Substitutional Sb on the N site in wurtzite GaN (P6_3mc) (charge +1, spin 1/2, about C1 symmetry, nucleus: Ga with 3 N at 1.89 to 1.91 Å and 1 Sb at 2.48 Å, 2.48 Å from the atom with the most spin) was studied in HSE, where its ⁶⁹Ga quadrupolar coupling constant C_Q equals 54.2 MHz, its electric field gradient asymmetry parameter equals 0.13, its Voronoi atomic spin population ρ equals 0.113 electrons, its N_s↑ − N_s↓ in the atom's PAW sphere equals -0.001 electrons, its l = 1 component of the spin population in the atom's PAW sphere equals 0.056 electrons and its integrated d spin density inside the atomic PAW sphere equals 0.021 electrons.

P on O's site in beta-Ga2O3 (C2/m) (charge +2, spin 1/2, on the O site with 3 Ga at a mean 1.91 Å, about C1 symmetry, nucleus: Ga with 5 O at 1.92 to 2.09 Å and 1 P at 2.38 Å, 2.38 Å from the atom with the most spin) was studied in r²SCAN on HSE06 geometries (remark: this charge is never the stable one), where its ⁶⁹Ga quadrupolar coupling constant C_Q equals -16.4 MHz and its Voronoi atomic spin population ρ equals 0.039 electrons.